First-principles data

## beta-In2CdSe4 in I-4, no. 82
strained cells' stresses (r²SCAN+rVV10) results
longitudinal elastic modulus (AMSET input): 55 GPa

## Zn2CaAs2 in P-3m1, no. 164, temperature: 600, carriers: electrons, doping: 19
DFT-r2SCAN results
longitudinal elastic modulus (AMSET input): 120 GPa

## BaSn2S3 in P21/m
strained cells' stresses (r²SCAN+rVV10) results
longitudinal elastic modulus (AMSET input): 64 GPa

## In2BaAs2 in P2/m, no. 10
strained cells' stresses (r²SCAN) results
longitudinal elastic modulus (AMSET input): 84 GPa

## wurtzite-stannite Cu2CdGeS4 in Pmn21
strained cells' stresses (r²SCAN) results
longitudinal elastic modulus (AMSET input): 112 GPa

## InTeS in P2_1/c, no. 14
strained cells' stresses (r²SCAN+rVV10) results
longitudinal elastic modulus (AMSET input): 59 GPa

## Mg2Ni3O8 in C2/m
strained cells' stresses (r²SCAN+U) results
longitudinal elastic modulus (AMSET input): 244 GPa

## ZrPbO4 in I4_1/a, no. 88
strained cells' stresses (r²SCAN) results
longitudinal elastic modulus (AMSET input): 227 GPa

## chalcopyrite AlCuTe2, temperature: 300, carriers: electrons, doping: 19
DFT-r2SCAN results
longitudinal elastic modulus (AMSET input): 92 GPa

## K2NiF4-type ZrBa2O4
strained cells' stresses (r²SCAN) results
longitudinal elastic modulus (AMSET input): 196 GPa

## B3 MgTe, temperature: 600, bands: hse06, carriers: electrons, doping: 19
strained cells' stresses (r²SCAN) results
longitudinal elastic modulus (AMSET input): 61 GPa

## Na2SO3 in P-3
strained cells' stresses (r²SCAN) results
longitudinal elastic modulus (AMSET input): 78 GPa

## ZrHf2N4 in C2/m, no. 12, temperature: 600, bands: hse06, carriers: electrons, doping: 19
strained cells' stresses (r²SCAN) results
longitudinal elastic modulus (AMSET input): 367 GPa

## ZnCd2Te2Se in Cmc2_1, no. 36
strained cells' stresses (r²SCAN+rVV10) results
longitudinal elastic modulus (AMSET input): 72 GPa

## La2PdSe3 in Pnma
strained cells' stresses (r²SCAN+rVV10) results
longitudinal elastic modulus (AMSET input): 106 GPa

## Co2CaO4 in Pnma, no. 62
strained cells' stresses (r²SCAN) results
longitudinal elastic modulus (AMSET input): 391 GPa

## AlCuSeS in Cc, no. 9, temperature: 600, bands: hse06, carriers: holes, doping: 19
strained cells' stresses (r²SCAN) results
longitudinal elastic modulus (AMSET input): 127 GPa

## KAlSb4 in Pnma, temperature: 600, bands: hse06, carriers: electrons, doping: 19
strained cells' stresses (r²SCAN+rVV10) results
longitudinal elastic modulus (AMSET input): 50 GPa

## Lu2PbTe4 in P2/m, no. 10
strained cells' stresses (r²SCAN+rVV10) results
longitudinal elastic modulus (AMSET input): 73 GPa

## Mg(OH)F in Pnma
strained cells' stresses (r²SCAN) results
longitudinal elastic modulus (AMSET input): 142 GPa

## MgAg2SiSe4 in I-4, no. 82, temperature: 600, bands: hse06, carriers: electrons, doping: 19
strained cells' stresses (r²SCAN) results
longitudinal elastic modulus (AMSET input): 71 GPa

## zinc-blende BePo in F-43m
strained cells' stresses (r²SCAN) results
longitudinal elastic modulus (AMSET input): 97 GPa

## β-GaSe, temperature: 300, bands: hse06, carriers: holes, doping: 19
strained cells' stresses (r²SCAN+rVV10) results
longitudinal elastic modulus (AMSET input): 58 GPa

## Ba3As2O8 in R-3m, no. 166
strained cells' stresses (r²SCAN) results
longitudinal elastic modulus (AMSET input): 126 GPa